Computed values

Within r²SCAN+rVV10, cubic HfO2(111) on a tetragonal MgF2(100) substrate is found to have an interface separation energy of 1.32 J/m2, a minimum distance across the interface d_min of 1.98 angstrom and a dipole potential step across the interface of -0.690 eV.

Within r²SCAN+rVV10, tetragonal GeO2(101) on a hexagonal BeO(10-10) substrate is found to have an interface separation energy of 1.75 J/m2, a minimum distance across the interface d_min of 1.59 angstrom and a dipole potential step across the interface of 0.661 eV.

Within r²SCAN+rVV10 with HSE06 band edges, cubic Rb2O(110) with a cubic Ca3SnO(110) overlayer, lattice match 3 is found to have a valence band offset (Ca3SnO relative to Rb2O) of 2.85 eV and a conduction band offset (Ca3SnO relative to Rb2O) of 0.348 eV.

Within r²SCAN+rVV10 with HSE06 band edges, a fcc Au(110) contact to cubic Cu3TaSe4(110), lattice match 2 (remark: this method failed a lab check: a barrier's change between two metals on one substrate) is found to have an n-type barrier height of 1.05 eV and a p-type barrier height of 1.35 eV.